Computed values

Crystal & System & Method & Remark & Optical (vertical) defect level for charge -2 → -1, referenced to the valence band edge of GaAs [eV] & Ionic relaxation energy in charge state -1 after a vertical transition from charge state -2 [eV] & Mass-weighted distortion ΔQ (-1/-2) [amu^½ Å] \\
\hline
vacant oxygen site near the boundary between the Al2O3 overlayer and arsenic-terminated GaAs(001) & a-Al2O3, 1.8 Å from interface 1 = upper As-terminated GaAs(001) surface in contact with Al2O3, 3×Al coordination & HSE06 & one site in one model; one charge is only metastable; the glass itself may hold the carrier; this method missed its lab check; includes rebonding & 0.08 & 1.34 & 8.2 \\